ferroelectric orthorhombic HfO$_2$, P substitutional on Hf ($\mathrm{P_{Hf}}$) by DD-RSH-CAM (remark: this method missed its lab check) -> most positive stable charge state 1 e, lower limit of the stable charge states -1 e
greenockite (CdS), Fe at an interstitial site ($\mathrm{Fe_{i}}$) by HSE06 (remark: a lower state may be missing; a further charge may be stable; this method missed its lab check) -> most positive stable charge state 2 e, lower limit of the stable charge states 0.00 e
tetragonal perovskite TiBaO$_3$, F at an interstitial site ($\mathrm{F_{i}}$) by HSE06 (remark: the perfect host is probably unstable at 0 K; a lower state may be missing; the guest may have taken a host atom's site; a further charge may be stable; this method missed its lab check) -> most positive stable charge state 2 e
GeSi3 in P-4m2, Cr on Si's site, an ordered alloy, on the 2g site with 2 Si + 2 Ge neighbours at a mean 2.38 Å by HSE06 (remark: this method missed its lab check) -> most positive stable charge state 0.00 e, lower limit of the stable charge states -1 e
diamond cubic Si, Al at a substitutional site ($\mathrm{Al_{Si}}$) by DD-RSH-CAM (remark: this method missed its lab check) -> most positive stable charge state 0.00 e, lower limit of the stable charge states -1 e
BN in F$\bar{4}$3m, cubic, C substitutional on B ($\mathrm{C_{B}}$) by HSE06 (remark: this method missed its lab check) -> most positive stable charge state 1 e, lower limit of the stable charge states -1 e
bixbyite In2O3 in Ia-3, As on O's site by r2SCAN with HSE06 band edges (remark: a further charge may be stable; this method missed its lab check) -> most positive stable charge state 5 e, lower limit of the stable charge states 0.00 e
zinc-blende InP in F$\bar{4}$3m, cubic, Ti at an interstitial site ($\mathrm{Ti_{i}}$) by HSE06 (remark: a lower state may be missing; a charge may not be stable; a further charge may be stable; this method missed its lab check) -> most positive stable charge state 4 e